{"compound": "Al at the Σ7 (321)[-111] symmetric tilt grain boundary in bcc Mo", "system": "substituting on the most compressed Mo site, one solute atom per 0.93 nm²", "method": "r²SCAN", "remark": "this method missed its lab check", "segregation energy ΔE_seg from a bulk Mo substitutional site (negative if bound) [eV]": -0.41}